Simulation summary

At the transition-state theory on HSE06-D3(BJ)//r2SCAN+rVV10 with a CCSD(T) cluster correction level, the reaction SnCl4(g) + H* → SnCl3* + HCl(g) (exchange with a surface group; the two bonds swap partners) at a surface Si atom on Si(110)-H surface (1.25 nm² supercell) (remark: not checked against measurements) shows a log10 of the rate constant of crossing the barrier in s⁻¹ (from the adsorbed state, 800 °C) of 3.1 and a log10 of the rate constant of crossing the barrier in s⁻¹ (from the adsorbed state, 1000 °C) of 4.7.

According to r2SCAN, C-doped Σ3 (111)[1-10] symmetric tilt grain boundary of fcc Cu (0.66 nm² per solute atom) (remark: not checked against measurements) has a free-surface segregation energy from an interstitial site in bulk Cu (negative if bound) (solute at its most stable site on either fracture surface) of -0.30 eV.

At the PBEsol (partly with r2SCAN force constants) + T-matrix level, In-site Sr (Sr_In) in bixbyite indium sesquioxide (space group Ia-3) (In site with S6 symmetry, charge state -1) (remark: not checked against measurements; the defect's scattering is probably a little low; a weak resonance can come from the cell's size) shows a resonant phonon-scattering frequency of 1.9 THz.

According to r2SCAN+rVV10, polar orthorhombic HfO2 (S.G. 29, Pca21), 1.56% O site vacancies, uncompensated ((001) film at -2% biaxial strain, Hf32O63 cell, uniform polarization reversal through the tetragonal structure) (remark: not checked against measurements) has a switching barrier of 86.3 meV per formula unit, an energy of the reversed state relative to the start, with the dopants left in place of 0.0 meV per formula unit and a spontaneous polarization (half the charge switched along c) of 60.6 μC/cm².